Simulation summary

When the reaction Si3H8(g) → Si3H7* + H* (dissociative adsorption) at two bonded surface atoms (bare Si and bare Si) on otherwise passivated Si(110):H surface (1.25 nm² cell) is calculated with transition-state theory on HSE06-D3(BJ)//r2SCAN+rVV10 with a CCSD(T) cluster correction (remark: r2SCAN+rVV10 missed its lab check on barriers), the log10 of the rate constant (s⁻¹) for reaction from the adsorbed state at 800 °C is 9.7 and the log10 of the rate constant (s⁻¹) for reaction from the adsorbed state at 1000 °C is 10.1.

When the reaction GeH3SiH3(g) + H* → SiH3* + GeH4(g) (exchange with a surface group; the two bonds swap partners) at a surface Ge atom next to Ge on H-terminated Si(001)-(2×1) (2.36 nm² cell) is calculated with transition-state theory on HSE06-D3(BJ)//r2SCAN+rVV10 with a CCSD(T) cluster correction (remark: not checked against measurements), the log10 of the rate constant (s⁻¹) for reaction from the adsorbed state at 800 °C is 1.6 and the log10 of the rate constant (s⁻¹) for reaction from the adsorbed state at 1000 °C is 3.4.

We ran transition-state theory on HSE06-D3(BJ)//r2SCAN+rVV10 with a ωB97M-V cluster correction on the reaction H* + H* → H2(g) (recombinative desorption) at neighbouring atoms of two dimers in one row (Ge-H and Ge-H) on H-covered Ge(001)-2×1 (2.56 nm² cell) (remark: r2SCAN+rVV10 missed its lab check on barriers) and found that its log10 k (k in s⁻¹) at 300 °C is -5.9, its log10 k (k in s⁻¹) at 400 °C is -3.1 and its log10 k (k in s⁻¹) at 500 °C is -1.0.

When the reaction O-H* + Si(nPr)Cl3 → O-SiCl3* + C3H8 (first ligand exchange) on amorphous SiO2 with 4.1 OH per nm² (1.45 nm² cell) is calculated with transition-state theory on rev-vdW-DF2//r2SCAN+rVV10 (remark: r2SCAN+rVV10 missed its lab check on barriers; one patch of a glass that a learned potential made), the log10 of the rate constant in s⁻¹ from the adsorbed state at 300 °C is -5.1 and the log10 of the rate constant in s⁻¹ from the adsorbed state at 400 °C is -2.5.